Simulation summary

* CrCo5Ir6 (space group Immm, orthorhombic): r²SCAN nearest-neighbour Co–Ir distance 2.59 angstrom, nearest-neighbour Cr–Ir distance 2.61 angstrom
* Ce2AgS4 (space group Fdd2, orthorhombic): r²SCAN nearest-neighbour Ag–S distance 2.46 angstrom, nearest-neighbour Ce–S distance 2.81 angstrom
* C14H14Cl2CuN2O2 (space group P-1): r2SCAN+rVV10 nearest-neighbour H–C distance 1.08 angstrom, nearest-neighbour C–O distance 1.22 angstrom, nearest-neighbour N–C distance 1.33 angstrom, nearest-neighbour N–Cu distance 1.97 angstrom, nearest-neighbour Cu–Cl distance 2.34 angstrom
* Y3AmV4O16 (space group C222, orthorhombic): r²SCAN nearest-neighbour V–O distance 1.71 angstrom, nearest-neighbour Y–O distance 2.29 angstrom, nearest-neighbour Am–O distance 2.37 angstrom
* Fe2Ge (space group Pnma, orthorhombic): r²SCAN nearest-neighbour Fe–Ge distance 2.50 angstrom
* Cs2Ce2SnSe6 (space group C2/m, monoclinic): r2SCAN+rVV10 nearest-neighbour Ce–Se distance 2.86 angstrom, nearest-neighbour Sn–Se distance 2.98 angstrom, nearest-neighbour Cs–Se distance 3.61 angstrom
* Sc5Mg2Rh2Ga (space group P4/mbm): r²SCAN nearest-neighbour Sc–Rh distance 2.61 angstrom, nearest-neighbour Sc–Ga distance 2.91 angstrom, nearest-neighbour Mg–Rh distance 3.07 angstrom
* Mn2CoPd (space group P4/mmm, tetragonal): r²SCAN nearest-neighbour Mn–Co distance 2.51 angstrom, nearest-neighbour Mn–Pd distance 2.68 angstrom